Computed values

We ran HSE06-D3(BJ)//r2SCAN+rVV10 on the etch step (*O)3SiF + HF(g) + iPrOH(g) → (*O)2SiF2 + *OH + CH3(CH(CH3)(OH))(g) (HF breaking the Si-O back bond, with iPrOH as the proton's relay) on amorphous SiO2 with 4.1 OH per nm² (at the Si that starts bonded to F at 1.58, O at 1.60, O at 1.61 and O at 1.63 Å, whose 1.61 Å bond breaks, 1.45 nm² cell) (remark: r2SCAN+rVV10 missed its lab check on barriers; one patch of a glass that a learned potential made; one site of one small amorphous model; the reference surface relaxed to a lower form; the surface is metastable, as it has a lower form) and found that its energy barrier from the adsorbed reactants to the transition state is 0.95 eV, its transition state energy ETS referenced to the free reactants is -0.28 eV and its reverse barrier from the adsorbed products is 1.74 eV. When the gas-phase dissociative ionization e⁻ + Mo(NMe2) → Mo⁺ + NMe2 + 2 e⁻ is calculated with ωB97M-V//ωB97X-D3(BJ) (remark: not checked against measurements), the thermochemical reaction threshold ΔE(0 K) is 9.09 eV. We ran CCSD(T)//ωB97X-D3(BJ) on the gas-phase ion-pair process e⁻ + Al(CF3)Cl → AlCl⁺ + CF3⁻ + e⁻ (remark: not checked against measurements) and found that its thermochemical reaction threshold ΔE(0 K) is 8.74 eV. When HfO2 in the tetragonal P42/nmc structure with Sc replacing 3.12% of the cations and F replacing 1.56% of the anions (zero external stress, random alloy modelled by one Hf31ScO63F SQS) is calculated with r2SCAN+rVV10, the average Bader charge per Sc atom is 2.14 e, the average Bader charge per Hf atom is 2.74 e, the average Bader charge per O atom is -1.37 e and the average Bader charge per F atom is -0.82 e. When the point defect Cl(i) in Mo (Im-3m) (Cl2 partial pressure of 1 bar, provided no compound precipitates) is calculated with r2SCAN+rVV10 on rescaled r2SCAN geometries (remark: not checked against measurements), the common logarithm of the equilibrium Cl-to-host atom ratio in solid solution at 100 °C is -87.0, the common logarithm of the equilibrium Cl-to-host atom ratio in solid solution at 400 °C is -50.1 and the common logarithm of the equilibrium Cl-to-host atom ratio in solid solution at 800 °C is -33.0. When a free pair of neutral neon and rhodium atoms (unrestricted formalism, lowest electronic state obtained) is calculated with scalar-relativistic r2SCAN, the 2M_S at R = 0.2 Å is 1, the 2M_S at R = 0.25 Å is 1, the 2M_S at R = 0.3 Å is 1, the 2M_S at R = 0.35 Å is 1, the 2M_S at R = 0.4 Å is 1 and the 2M_S at R = 0.45 Å is 1. When one Xe atom in amorphous SiOCN network in which 11% of the atoms are hydrogen (simulation cell Si40O40N18C10H14) is calculated with transition-state theory on r2SCAN on r2SCAN+rVV10 geometries (remark: not checked against measurements; the glass is a bond-switching model; uncertain by an order of magnitude or more; a real film may be far more permeable), the log10 of the permeability coefficient in mol/(m·s·Pa) at infinite dilution and 200 °C, median over 5 simulation cells is -44.4 and the log10 of the permeability coefficient in mol/(m·s·Pa) at infinite dilution and 400 °C, median over 5 simulation cells is -35.6. When the reaction SiHCl3(g) → SiHCl2* + Cl* (dissociative adsorption) at the two atoms of one dimer (bare Si and bare Si) on otherwise H-covered Si(001)-2×1, with one Sb atom just under the site (2.36 nm² cell) is calculated with r2SCAN+rVV10, the d(Si-Si) of the new bond, product is 2.32 Å and the Cl-Si internuclear distance across the new bond in the optimized product structure is 2.08 Å. When RuSb (Pnma) (structure optimized with r2SCAN, axes chosen so that c > a > b) is calculated with DFT (PBEsol), the a-axis ρ₀λ figure of merit in the constant-mean-free-path approximation is 16.3 ×10⁻¹⁶ Ω m², the b-axis ρ₀λ figure of merit in the constant-mean-free-path approximation is 8.94 ×10⁻¹⁶ Ω m², the ρλ along the c axis at constant λ is 13.9 ×10⁻¹⁶ Ω m² and the resistivity × mean free path (constant MFP, based on direction-averaged conductivity) is 12.2 ×10⁻¹⁶ Ω m². When the point defect Li(Ti) in TiN (Fm-3m) is calculated with optB86b-vdW on r2SCAN geometries (remark: not checked against measurements), the Li impurity formation energy, referenced to bulk Li and bulk Ti is 1.45 eV. When diffusion of Ga along the Σ9 (221)[1-10] symmetric tilt grain boundary of fcc Al is calculated with r2SCAN meta-GGA (remark: this method missed its lab check), the energy of Ga in the substitutional position above its ground-state configuration there is 0.00 eV, the energy of substitutional Ga paired with an Al-site vacancy, relative to the lowest-energy Ga state there is 0.43 eV and the excess energy of interstitial or interstitialcy Ga over the most favorable Ga state there is 0.53 eV. We ran r2SCAN meta-GGA on an O atom (bonded to 4 Ga; to 3 Ga without the defect; 3.40 Å from the defect) at an O vacancy (charge +2; the missing O was bonded to 3 Ga; nearest metals Ga at 2.1 Å, Ga at 2.4 Å, Ga at 3.0 Å, Ga at 3.2 Å and Ga at 3.5 Å) in amorphous Ga2O3 (remark: such values missed their lab check; a learned potential made the glass; the structure isn't a minimum in HSE06; includes a lasting rearrangement of the glass) and found that its ¹⁷O quadrupole coupling constant (C_Q) is 3.75 MHz and its quadrupole asymmetry parameter η is 0.71. We ran PBEsol (partly with r2SCAN force constants) + T-matrix and Boltzmann transport on interstitial Zn in C (Fd-3m) (charge +2, no free-carrier scattering) (remark: the same calculation in r2SCAN missed its lab check on dopants that give free carriers; may not be converged in the phonon mesh; from a small supercell, whose images affect the defect strongly) and found that its kL (300 K, defect conc. 1e17 cm⁻³) is 2280 W m-1 K-1, its 300 K lattice thermal conductivity at a defect density of 1E18 cm-3 is 2070 W m-1 K-1, its phonon contribution to the thermal conductivity at 300 K with 1 × 10¹⁹ defects per cm³ is 1180 W m-1 K-1 and its phononic thermal conductivity at 300 K with 1 × 10²⁰ defects per cubic centimeter is 299 W m-1 K-1. We ran transition-state theory on rev-vdW-DF2//r2SCAN+rVV10 on the reaction HfCp(NMe2)3 → Hf(C5H5)(NMe2)2* + NMe2* (HfCp(NMe2)3 = (cyclopentadienyl)tris(dimethylamido)hafnium) at a full inhibitor layer of CF3COOH (bound by CF3COOH → C2O2F3* + ½ H2; 6.3 per nm²) on bare Ru(0001) surface (in-plane cell area 1.57 nm², pressure of the gas 10 Pa) (remark: not checked against measurements; a surface atom is drawn up, over an unknown barrier; from a constrained structure, not a true saddle; its electronic state is in doubt; the adsorbed precursor is ionized, so this holds only at about one per cell; the final products' energy is unknown; the top may be a constrained point on the way into the layer; with estimated vibrations) and found that its log10 of net reaction events per site per second at 150 °C, disregarding competing reactions is -76.8, its log10 of net reaction events per site per second at 250 °C, disregarding competing reactions is -63.4 and its log10 of net reaction events per site per second at 350 °C, disregarding competing reactions is -54.3. We ran ωB97M-V//ωB97X-D3(BJ) on formation of the H⁺ fragment ion from gaseous BHBr⁺ by neutral loss of BBr (remark: not checked against measurements) and found that its ΔE of dissociation at 0 K is 8.79 eV. We ran rev-vdW-DF2//r2SCAN+rVV10 on the reaction SiH2Br2(g) → SiH2Br* + Br* (dissociative adsorption) at two bonded surface atoms (bare Si and bare Si) on otherwise H-covered Si(110) (1.25 nm² cell) (remark: r2SCAN+rVV10 missed its lab check on barriers) and found that its Ea (from the adsorbed state) is 0.03 eV, its transition state energy ETS referenced to the non-interacting reactants is -0.52 eV, its reverse barrier is 1.90 eV and its overall activation energy (maximum energy increase from any state to any later state) is 0.03 eV.